Computed values

With r²SCAN, we obtain for IrBaF6 (No. 148) a field gradient Vzz (Ba) of 4.82 ×10²¹ V/m², a field gradient's asymmetry (Ba) of 0.00, a quadrupole coupling size (Ba) of 27.5 MHz, a highest NQR line (Ba) of 13.8 MHz, a field gradient Vzz (F) of 16.1 ×10²¹ V/m² and a field gradient's asymmetry (F) of 0.17.
Calculations on C8H7IO4 (Fdd2) with r²SCAN+rVV10 yield a field gradient Vzz (I) of 118 ×10²¹ V/m², a field gradient's asymmetry (I) of 0.09, a quadrupole coupling size (I) of 1967 MHz and a highest NQR line (I) of 589 MHz.
Calculations on Y3AsSe2 (Immm) with r²SCAN yield a field gradient Vzz (As) of 2.49 ×10²¹ V/m², a field gradient's asymmetry (As) of 0.45, a quadrupole coupling size (As) of 18.7 MHz, a highest NQR line (As) of 9.68 MHz, a field gradient Vzz (Se) of -1.51 ×10²¹ V/m² and a field gradient's asymmetry (Se) of 0.10.
With r²SCAN+rVV10, we obtain for TaCsS3 (No. 62) a field gradient Vzz (Cs) of -2.00 ×10²¹ V/m², a field gradient's asymmetry (Cs) of 0.80, a quadrupole coupling size (Cs) of 0.166 MHz, a highest NQR line (Cs) of 0.033 MHz, a field gradient Vzz (Ta) of 19.2 ×10²¹ V/m² and a field gradient's asymmetry (Ta) of 0.07.
Calculations on Zn2PbAs2 (P-3m1) with r²SCAN yield a field gradient Vzz (As) of 1.24 ×10²¹ V/m², a field gradient's asymmetry (As) of 0.00, a quadrupole coupling size (As) of 9.32 MHz and a highest NQR line (As) of 4.66 MHz.
With r²SCAN, we obtain for TbB2C2 (No. 127) a field gradient Vzz (B) of 1.48 ×10²¹ V/m², a field gradient's asymmetry (B) of 0.24, a quadrupole coupling size (B) of 1.45 MHz, a highest NQR line (B) of 0.733 MHz, a field gradient Vzz (C) of 1.89 ×10²¹ V/m² and a field gradient's asymmetry (C) of 0.18.
With r²SCAN, we obtain for Ga2MgTeO6 (No. 15) a field gradient Vzz (Mg) of 1.43 ×10²¹ V/m², a field gradient's asymmetry (Mg) of 0.60, a quadrupole coupling size (Mg) of 6.86 MHz, a highest NQR line (Mg) of 1.94 MHz, a field gradient Vzz (Ga) of 4.70 ×10²¹ V/m² and a field gradient's asymmetry (Ga) of 0.65.
With r²SCAN, we obtain for MnCs3H5 (No. 140) a field gradient Vzz (Mn) of -1.21 ×10²¹ V/m², a field gradient's asymmetry (Mn) of 0.00, a quadrupole coupling size (Mn) of 9.63 MHz and a highest NQR line (Mn) of 2.89 MHz.